Simulation summary

Compound	Space group	Case	experimental value	Theory	Calculated energy gap [eV]
C15 NbCo2	Fd-3m	+3% biaxial strain in the (001) plane, other dimensions held	unstrained NbCo2 (MgCu2 type, Fd-3m): band gap = 0 eV (a metal, no gap)	PBEsol	0.0
CdZn2S3	I-4m2	-1.5% biaxial strain in the (001) plane	-	DSH	3.2
YScIn2N4	R-3m	at 15 gigapascals	-	MVS	2.5
TaNb2Au6	R-3m	at 8 gigapascals	-	optB88-vdW	0.0
laitakarite (Bi4Se3)	-	-	-	vdW-DF-cx	0.0
ZnCd2STe2	C222	-	-	HSE06	1.0
LiZrPtGa	F-43m	+3% biaxial strain parallel to (001)	-	LDA	1.3
Sc4InN5	Immm	-	-	vdW-DF2	0.7
delafossite CuAlO2	R-3m	+3% biaxial strain parallel to (10-10)	-	HSE06	3.1
Mg5ZnO6	P-3m1	+1.5% biaxial strain parallel to (0001)	-	PBEsol	3.3
TiAg2Al	Fm-3m	-	-	r2SCAN	0.0
Sc2TiZn6	P6/mmm	-	-	PBEsol+SOC	0.0